Calculated properties

rock-salt YBi (Fm-3m) by derived from the RPA on formation and cohesion (on r²SCAN's orbitals) → formation energy of a compound per Bi atom by the RPA -2.20 eV